Calculated properties

LuWO4 (P2/c, #13), at 10 GPa | PET-OMAD-S (machine-learned potential) (remark: without LO-TO splitting) | highest zone-center phonon frequency: 805 cm⁻¹
PbBiO2F (P2_1/m, #11) | SevenNet-0 (machine-learned potential) | volume: 19.0 Å³ per atom
Ca4Pt (Pm-3m) | r²SCAN (remark: without LO-TO splitting) | highest zone-center phonon frequency: 216 cm⁻¹
Pb2HgSn3Se6 (C2/m, #12), -1% [010] uniaxial strain | r²SCAN | lowest optical phonon at the zone centre (negative if imaginary): -41.53 cm⁻¹
MoCr7 (I4/mmm, #139) | r²SCAN | lowest optical phonon at the zone centre (negative if imaginary): 175.8 cm⁻¹
ordered Mg0.25Hg0.25Zn0.5Te0.25Se0.75 (Cm, #8) | SevenNet-0 (machine-learned potential) | bulk modulus: 46 GPa
MgPt4ZnSb (P4/mmm, #123) | PET-OMat-S (machine-learned potential) | volume: 17.2 Å³ per atom
NaLiCdSnTe4 (I-4) | PET-MAD-S 1.6+D3(BJ) (machine-learned potential) | elastic constant C44: 12.25 GPa | highest zone-centre vibration of the computed cell: 319.7 cm⁻¹ | Poisson's ratio (Hill average): 0.366 | longitudinal speed of sound in a polycrystal: 2.750 km/s | transverse speed of sound in a polycrystal: 1.266 km/s | elastic Debye temperature: 130.3 K